Compound	Symmetry	Method	Formation energy referenced to the C2/c phases of Ca2N2S and Ca2N2Se [meV per atom]
Ca4N4SeS	C2	HSE06	3.819